Computed values

lithium hypophosphite (C2/m) by r2SCAN+rVV10 → minimum H–P interatomic distance 1.41 Å, minimum P–O interatomic distance 1.51 Å, minimum Li–O interatomic distance 1.92 Å